PBE gives Bi substituting for Si (site 1 of 2) in IrPtSi2 [Pmn21] (1 in 16) an energy of substitution of 2.94 eV.

PET-OMat-S (machine-learned potential) gives a cesium-on-barium substitution (Cs_Ba) in RuZrBa2O6 [P4/mmm] (1 in 8) an energy of substitution of 3.55 eV.

PBE predicts that Cl substituting for Se (site 2 of 2) in Zn3S2Se [Cm] (1 in 6) has an energy of substitution of 1.22 eV.

PBE gives Zn substituting for In (site 2 of 3) in In3Al2P4As [Cm] (1 in 9) (remark: doubtful: it includes the strain energy of another functional's geometry) an energy of substitution of 0.54 eV.

PET-MAD-S 1.6 (machine-learned potential) gives Sr substituting for Na in NaYS2 [R-3m] (1 in 7) an energy of substitution of -1.34 eV.

PBE gives Mg substituting for Ga (site 2 of 2) in InGa2Al3N6 [P1] (1 in 4) an energy of substitution of 1.15 eV.

MACE-MPA-0 (machine-learned potential) predicts that a zinc-on-cobalt substitution (Zn_Co) in cobalt ditelluride [Pnnm] (1 in 8) has an energy of substitution of 0.77 eV.

PBE+D3(BJ) gives a sulfur-on-nitrogen substitution (S_N) (next to 3 Al and 1 Ga) in AlGa3N2P2 [P3m1] (1 in 8) (remark: doubtful: it includes the strain energy of another functional's geometry) an energy of substitution of -0.62 eV.

PBE+D3(BJ) predicts that N substituting for O in CdO [Fm-3m] (1 in 16) (remark: doubtful: it includes the strain energy of another functional's geometry) has an energy of substitution of 4.44 eV.

PBE gives an antimony-on-selenium substitution (Sb_Se) in SnGe2SeTe2 [P3m1] (1 in 4) an energy of substitution of 1.14 eV.

r²SCAN predicts that a zirconium-on-titanium substitution (Zr_Ti) in tetragonal zinc orthotitanate (1 in 4) has an energy of substitution of -0.53 eV.

SevenNet-0 (machine-learned potential) predicts that an iron-on-tin substitution (Fe_Sn) in SnAg2BaS4 [I222] (1 in 4) has an energy of substitution of 0.86 eV.

PET-OMat-S (machine-learned potential) predicts that a silver-on-nickel substitution (Ag_Ni) in Ti2Ni [Fm-3m] (1 in 8) has an energy of substitution of 1.68 eV.

PET-OMAD-S (machine-learned potential) gives a cadmium-on-aluminum substitution (Cd_Al) (next to 6 Al, 2 Cu and 3 Ni) in Al3CuNi [P3m1] (1 in 18) an energy of substitution of 0.77 eV.

MACE-MPA-0 (machine-learned potential) gives an arsenic-on-selenium substitution (As_Se) in In4TeSeS2 [P3m1] (1 in 4) (remark: doubtful: it includes the strain energy of another functional's geometry) an energy of substitution of 1.62 eV.

PBEsol predicts that a cobalt-on-silicon substitution (Co_Si) (site 2 of 2) in Si4Ge3C [R3m] (under +3% of biaxial strain in the (111) plane, 1 in 16) has an energy of substitution of 0.51 eV.

r²SCAN predicts that a chlorine-on-oxygen substitution (Cl_O) (site 3 of 4) in Ir3CaSrO8 [R3m] (1 in 16) (remark: doubtful: it includes the strain energy of another functional's geometry) has an energy of substitution of 1.76 eV.

PBEsol predicts that a scandium-on-tantalum substitution (Sc_Ta) in MoTa [Cmmm] (1 in 16) has an energy of substitution of 1.13 eV.

PBEsol predicts that a silver-on-silicon substitution (Ag_Si) in titanium orthosilicate [Cmmm] (1 in 4) has an energy of substitution of 9.22 eV.

PBE+rVV10L predicts that Sb substituting for Si (site 2 of 4) in Ir2PtNiSi4 [Pm] (1 in 16) (remark: doubtful: it includes the strain energy of another functional's geometry) has an energy of substitution of 1.63 eV.

PBE predicts that Hf substituting for Zr in B33 ZrNi [Cmcm] (1 in 12) has an energy of substitution of -0.08 eV.

r2SCAN+rVV10 predicts that a bismuth-on-silicon substitution (Bi_Si) in Ni2HfSi2 [I4/mmm] (1 in 10) has an energy of substitution of 3.41 eV.

LDA predicts that a carbon-on-nitrogen substitution (C_N) in aluminum nitride (1 in 24) (remark: doubtful: it includes the strain energy of another functional's geometry) has an energy of substitution of 5.63 eV.

rSCAN predicts that a tellurium-on-selenium substitution (Te_Se) (site 4 of 7) in Al8Se7S [P3m1] (1 in 28) (remark: doubtful: it includes the strain energy of another functional's geometry) has an energy of substitution of 0.98 eV.